## MnTiO2Br2 [Pmm2], -1% uniaxial strain along [100]
LDA results
mean atomic volume: 18 Å^3/atom

## MoW2TaSi8 [No. 10]
LDA results
computed VBM–CBM gap: 0.0 eV